First-principles data

We ran HSE06 on the Ti_Zr-v_O associate in monoclinic ZrO2 in P21/c, #14 (charge -1, spin 1/2, on the O site with 3 Zr at a mean 2.09 Å, about C1 symmetry, nucleus: Zr with 6 O at 2.04 to 2.29 Å, 3.85 Å from the atom with the most spin) (remark: not checked against measurements; the sign means little, as η is near 1) and found that its quadrupole coupling eQVzz/h of ⁹¹Zr is 39.0 MHz and its field-gradient asymmetry η is 0.96.